Calculations on Pb_Si in zinc-blende GeSi (ordered cell, neutral defect) with HSE06 (partly with r2SCAN force constants) + T-matrix (remark: not checked against measurements; the real, disordered material conducts heat much less well) yield a lowest phonon scattering resonance frequency (sharp or broad) from phase-shift analysis of 1.7 THz.